Crystal  Case  Functional  Remark  Average length of the bonds undergoing the stretching vibration [Å]
α-cristobalite SiO₂(101) surface with 4.9 single silanol groups per nm²  band of the Ru-C stretch of CH bonded to two C and Ru (mixed with the skeletal bend at C bonded to three C and Ru; skeletal bend at Ru bonded to five C and two O; one mode per cell) at the reacting site after the step O-H* + Ru(EtCp)(dmpd) → O-Ru(dmpd)* + EtCpH (dmpd = 2,4-dimethylpentadienyl), 1.6 nm² supercell  rev-vdW-DF2  the product may have lower forms  2.148
hydroxylated α-Al2O3(0001), with 15.3 bridging OH per nm²  band of the C-H stretch of CH2 bonded to two C (the lower in wavenumber of 2 such; one mode per cell) at the reacting site after the step Ru(chd)(CO)3 → Ru(chd)(CO)2* + CO (chd = 1,3-cyclohexadiene), 1.4 nm² cell  PBEsol  the product may have lower forms  1.108
a-InGaZnO₄ terminated by OH at an areal density of 6.9 nm⁻²  band of the antisymmetric Si-O stretch of O bonded to Ga and Si (mixed with the Ga-O stretch of O bonded to Ga and Si; one mode per cell) at the reacting site after the step O-H* + O-SiH3* → (O)2SiH2* + H2 (earlier: SiH3(NiPr2) binds at O-H and loses NiPr2 as HNiPr2), 1.2 nm² supercell  PBEsol  one small patch, and a learned potential made the glass; the product may have lower forms  1.641
bare Mo(110)  band of the antisymmetric Co-C stretch of CH bonded to two C and Co (one mode per cell) at the reacting site after the step CoCp(CO)2 → Co(C5H5)(CO)* + CO*, 1.1 nm² cell  PBEsol  the product may have lower forms  2.064
a-HfO₂ terminated by OH at an areal density of 6.7 nm⁻²  band of the Hf-Cl stretch of Cl bonded to Hf (mixed with the antisymmetric Hf-O stretch of OH bonded to two Hf; the higher in wavenumber of 2 such; one mode per cell) at the reacting site after the step O-HfCl3* + H2O → O-HfCl2(OH)* + HCl (earlier: HfCl4 binds at O-H and loses Cl as HCl), 1.2 nm² supercell  rev-vdW-DF2  one small patch, and a learned potential made the glass; the product may have lower forms  2.373
adsorbate-free Ru(0001)  band of the symmetric N-C stretch of CH3 bonded to N (one mode per cell) at the reacting site before the step NMe2* → MeN=CH2* + H* (earlier: NMe2 is adsorbed alone), 1.0 nm² supercell  rev-vdW-DF2  -  1.469
bare InAs(110) surface  band of the Hf-Cl stretch of Cl bonded to Hf (the higher in wavenumber of 2 such; one mode per cell) at the reacting site after the step HfCl4 → HfCl3* + Cl*, 1.6 nm² supercell  r²SCAN+rVV10  the product may have lower forms  2.286
Si₀.₅Ge₀.₅(100) with OH at each dimer's Si site and H at its Ge site, arranged on alternate sides of the dimer row  band of the Si-O stretch of O bonded to Mo and Si (mixed with the Mo-O stretch of O bonded to Mo and Si; bend of GeH bonded to three Si; one mode per cell) at the reacting site after the step O-H* + MoO2Cl2 → O-MoO2Cl* + HCl, 1.2 nm² supercell  rev-vdW-DF2  one random arrangement of the alloy; the product may have lower forms  1.711